First-principles data

Crystal	Space group	Case	Theory	Remark	Result
ThRu2Si2	I4/mmm	-	r²SCAN+rVV10	-	incompressibility 180 GPa
Ba2Ca3Si2N6	P-1	-	DFT (r2SCAN)	-	calculated Eg 2.5 eV
ThBPO3N2	P2_1/c	-	DFT (r2SCAN)	-	incompressibility 182 GPa
GdAlO3 perovskite(1 1 2) surface	-	against: SiC	band alignment (HSE06, as a correction to r²SCAN)	about 0.3 eV less on a face of like energy	HSE06 VBO for holes coming from cubic SiC 1.36 eV; HSE06 limiting barrier height for carriers from cubic SiC at the most stable facet 1.36 eV